r2SCAN run on indium zinc oxide (amorphous, 5 In per 1 Zn), In atom (bonded to 5 O; 3.26 Å from the defect) at interstitial H (charge -1; as H on metal; nearest metals In at 1.7 Å, In at 2.5 Å, In at 3.1 Å, In at 3.3 Å and In at 3.4 Å) (remark: such values missed their lab check, which had only other elements; a learned potential made the glass; usually not the lowest form at this charge; includes a lasting rearrangement of the glass) finished: ¹¹⁵In nuclear quadrupole coupling constant (C_Q) = -205 MHz, electric-field-gradient (EFG) asymmetry η = 0.15
HSE06 on r²SCAN geometries run on indium zinc oxide (amorphous, 2 In per 1 Zn), In atom (with a share of the trapped electrons; neighbours O at 2.15, 2.23, 2.25 and 2.37 Å; nearest metal In at 3.02 Å; 3.83 Å from the defect) at interstitial H (charge -1; as a hydroxyl; nearest metals In at 2.6 Å, In at 2.8 Å, In at 2.8 Å, In at 2.8 Å and In at 3.2 Å) (remark: such values missed their lab check, which had only other elements; a learned potential made the glass; it may ionize in a larger cell; metals trap two of the electrons, and in HSE06 such forms are almost never as stable as charge +1; includes a lasting rearrangement of the glass) finished: ¹¹⁵In nuclear quadrupole coupling constant (C_Q) = -177 MHz, electric-field-gradient (EFG) asymmetry η = 0.66